a shorted capacitor of tetragonal (P4mm) BaTiO3 (001) between Fe(001) electrodes, 17 cation planes thick, ending in BaO, bcc Fe strained to fit the film, abrupt single-domain model, at the interface that the polarization points toward by r2SCAN+rVV10 (remark: not checked against measurements) → areal density of O(film)–Fe(electrode) contacts 6.4 per nm², d_min(O_film–Fe_electrode) 2.00 Å, mean interfacial bond length between film O and electrode Fe 2.00 Å, areal density of Ba(film)–Fe(electrode) contacts 31.8 per nm², d_min(Ba_film–Fe_electrode) 2.73 Å, mean interfacial bond length between film Ba and electrode Fe 3.40 Å